Simulation summary

1. tetragonal CuScSe$_2$ (110) surface (space group I$\bar{4}$2d), 4.0-Å-thick slab: PBEsol electron affinity 3.7 eV
2. B1 LiH, Mn$_{Li}$ center, 1/27 substitution: AM05 computed widest gap near the Fermi level 1.823 eV, computed gap between filled and empty levels 0.808 eV
3. Zn2CdHg3Te6 (space group Cm): Stillinger-Weber (force field) shear modulus (Hill average) 17.28 GPa, Young's modulus (Hill average) 46.07 GPa, highest zone-centre vibration of the computed cell 259.2 cm⁻¹, energy of mixing from ZnHgTe2 and CdHgTe2 in the Cm structure 4.414 meV/atom, Poisson's ratio (Hill average) 0.333, longitudinal speed of sound in a polycrystal 3.141 km/s
4. trigonal YbMg$_2$Sb$_2$ (space group P$\bar{3}$m1): MACE-MPA-0+D3(BJ) (machine-learned potential) formation energy -0.7 eV/atom
5. InGa2P3 (space group Imm2), (010) surface, 17.7 Å film: PBE computed smallest direct gap 1.449 eV
6. orthorhombic Ba$_4$BiAs (space group Cmcm): PBE lattice constant a 7.358 Å, lattice constant b 18.59 Å, lattice constant c 7.410 Å, density 5.459 g/cm³, mean distance to the nearest neighbour 3.474 Å, mean distance from As to its 9 nearest neighbours 3.652 Å
7. monoclinic Ge$_4$STe$_3$ (space group Cm): LAK (remark: doubtful: it includes the strain energy of another functional's geometry) formation energy 0.0 eV/atom
8. monoclinic Ni$_2$Ag$_3$ (space group C2/m): PET-OMat-S (machine-learned potential) (remark: without LO-TO splitting) highest zone-center phonon 236 cm-1
9. trigonal WMoN$_2$ (space group P3m1): PET-MAD-S 1.6 (machine-learned potential) (remark: without LO-TO splitting) highest zone-center phonon 728 cm-1
10. hexagonal Sc$_2$GaBi$_3$ (space group P$\bar{6}$m2): PBE density of states within about 0.4 eV of the Fermi level 0.604 states/eV per atom
11. AlB2-type VB$_2$ (space group P6/mmm): PBE density of states within about 0.4 eV of the Fermi level 0.407 states/eV per atom
12. alpha-quartz GeO2 (space group P3121), neutral Ge vacancy, 27-atom cell: PBE (remark: doubtful) largest spin moment on one atom 0.829 μB
13. orthorhombic In$_2$AlN$_3$ (space group Imm2), neutral Vac$_{N}$ center (next to 1 Al), 30-atom cell, chemical potentials of the pure elements: PBEsol formation energy 2.3 eV
14. Cs4SnPb3F12 (space group Im-3m): HSE06@PBE computed band gap 3.1 eV
15. MgCd2ZnTe4 (space group I-4): HSE06 computed widest gap near the Fermi level 2.089 eV, computed gap between filled and empty levels 2.089 eV
16. monoclinic ZrTiO$_4$ (001) surface (space group C2/m), 19.4-Å-thick slab: AM05 (remark: doubtful: it includes the strain energy of another functional's geometry) surface energy 1.2 J/m2
17. AlGaCl6 (space group C2), sheet, 2 layers: PET-MAD-S 1.6+D3(BJ) (machine-learned potential) cleavage energy 0.2 J/m2
18. tetragonal Sr$_2$ScVO$_6$ (space group I4/m), neutral Sc$_{Sr}$ center, 30-atom cell, chemical potentials of the pure elements: PBE formation energy -0.5 eV
19. orthorhombic Ni$_3$Cu$_3$Sn$_2$ (space group Pmm2), Pt$_{Cu}$ center (site 2 of 2), 1/12 substitution: PBEsol lattice constant a 4.280 Å, lattice constant b 5.361 Å, lattice constant c 4.582 Å, mean distance from the doped site to its 12 nearest neighbours 2.696 Å, change in volume per atom 0.983 %
20. monoclinic Ba$_2$H$_6$CoO$_6$ (space group P2$_1$/c), neutral Vac$_{H}$ center (site 1 of 3), 30-atom supercell: HSE06 computed gap between filled and empty levels 2.992 eV, net spin moment of the cell 5 μB, largest spin moment on one atom 2.603 μB
21. Co, (110) thin film, ~8 Å thick, outermost Co replaced by Ni: PBE work function 4.5 eV
22. zinc blende InP (110) surface, 4.2-Å-thick slab: HSE06@PBE computed band gap 2.4 eV [measured: bulk InP (sphalerite, F-43m): band gap 1.35 eV (at Γ)]
23. NiAs-type NiS (10$\bar{1}$0) surface, 6.0-Å-thick slab: PBE surface energy 0.3 J/m2
24. VS$_2$, two-dimensional structure: r²SCAN density of states within about 0.4 eV of the Fermi level 0.394 states/eV per atom, spin polarisation near the Fermi level 3.32 %, largest spin moment on one atom 0.697 μB
25. trigonal SnSi$_2$Ge$_3$ (space group P3m1), S$_{Ge}$ center (next to 1 Ge and 3 Sn), 1/12 substitution: PBE substitution energy 0.3 eV
26. rhombohedral AgHF$_2$ (10$\bar{1}$0) surface (space group R$\bar{3}$m), 6.7-Å-thick slab: PBE distance between the film's outermost nuclei 7.299 Å, shortest distance between two atoms 1.044 Å
27. CdMg2ZnO4 (space group Pm): PBEsol electron effective mass 0.24 m_e
28. layered CoLiO2 (space group R-3m, no. 166), (11-20) face, 8.4 Å film: PBEsol surface energy 2.4 J/m2
29. Ge (space group P43212), (001) surface, 8.8 Å film, hydrogen-capped: HSE06@PBE computed smallest direct gap 2.130 eV
30. monoclinic Sn$_3$SSe$_5$ (space group Cm), two-dimensional structure, 2-layer slab: LDA (remark: doubtful) ionization potential 6.2 eV
31. rhombohedral PbGe$_4$C$_5$ (space group R3m): PBEsol hole mass (harmonic mean over directions) 0.406 m_e
32. rhombohedral Ga$_3$AlP$_2$As$_2$ (space group R3m): r²SCAN computed band gap 1.6 eV